First-principles data

## monoclinic GaAlS2F2 in Pm, #6
RPA@r2SCAN results
energy of mixing ΔE_mix (reference states: GaSF and AlSF, both in space group P3m1): -2.607 meV per atom